DFT results

When a Pd₆Ge₂Si(101̄0) slab (P6̄2m, hexagonal) (11.6 Å film) is calculated with MACE-MPA-0 (machine-learned potential), the surface formation energy is 1.23 J/m2.

We ran LDA on a freestanding sheet of ordered InTe₀.₅Se₀.₂₅S₀.₂₅ (Pm, monoclinic) (1 layer) and found that its calculated smallest valence-to-conduction band gap at the same k-point is 1.297 eV.

We ran LDA on GaInSe₃ (R3c, rhombohedral) and found that its average DOS within approximately ±0.4 eV of the Fermi level is 0.069 states/eV per atom.

We ran SevenNet-0 (machine-learned potential) on a MnP-type palladium monosilicide(100) slab (13.9 Å film) and found that its surface formation energy is 1.05 J/m2.

We ran SCAN on an ordered Cs₀.₅Na₀.₅Cl(112̄0) slab (R3̄m, rhombohedral) (6.7 Å film) and found that its CBM depth below vacuum is 1.06 eV.

When the (010) surface of SnSiO4 (Cmmm) (9.8 Å film) is calculated with r²SCAN, the CBM depth below vacuum is 5.23 eV.

When an ordered Ga₀.₅Al₀.₅As(112̄0) slab (P3m1, trigonal) (6.0 Å film) is calculated with GGA-PBEsol, the CBM depth below vacuum is 4.59 eV.

When Si2CGe (Pmc21) is calculated with PBE+D3(BJ), the average DOS within approximately ±0.4 eV of the Fermi level is 0.104 states/eV per atom.